Crystal  Space group  Case  Method  Remark  Result
tetragonal perovskite SrHfO₃  -  (100) face, 11.4-Å-thick slab  vdW-DF-C09  -  electron affinity 1.91 eV
MgZnO₂  Pmmn, No. 59  Na at the Mg position (site 2 of 2), dopant: Na, 12.5%  PBE  -  M_tot per cell 0.977 μ_B; maximum atom-resolved spin moment 0.077 μ_B
Sc₂CuGeN₄  P6̄m2, No. 187  (112̄0) face, 8.5-Å-thick slab  PBEsol  -  average distance from each atom to its closest neighbor 1.916 Å; film thickness measured between the outermost atomic centers 7.695 Å; closest atom–atom distance 1.752 Å
Ti2N2ClBr  Pmm2  Te substituting for Br, 1 in 4  LDA  doubtful: it includes the strain energy of another functional's geometry  substitution energy 2.71 eV